Computed values

Calculations on a vacant O site with 2 N occupying 2 adjacent O sites, near the amorphous HfO$_2$/amorphous InGaZn$_4$O$_7$ interface (distance from interface 1 into the amorphous HfO$_2$: 0.2 Å) with TASK (remark: one site in one model; the glass itself may hold the carrier; involves a charge at which two N have bonded as N2 or its anion; the defect moves or rebonds away from this site; its depth differs with its charge; the same calculation in HSE06 missed its lab check) yield a trap energy E$_T$ − E$_V$ for the +6/+5 transition, with respect to the a-InGaZn$_4$O$_7$ valence band of 1.73 eV and a trap energy E$_T$ − E$_V$ for the +5/0 transition, with respect to the a-InGaZn$_4$O$_7$ valence band of 1.63 eV.
With DFT-r2SCAN, we obtain for an O vacancy with 2 N in place of 2 O beside it near the interface of amorphous Al2O3 on amorphous InGaZn4O7 (0.1 Å into the amorphous Al2O3 from interface 1) (remark: one site in one model; the glass itself may hold the carrier; involves a charge at which two N have bonded as N2 or its anion; a lower electronic state wasn't relaxed; the defect moves or rebonds away from this site; includes a wider rearrangement of the stack; the same calculation in HSE06 missed its lab check) a trap energy E$_T$ − E$_V$ for the +5/+4 transition, with respect to the a-InGaZn$_4$O$_7$ valence band of 0.52 eV.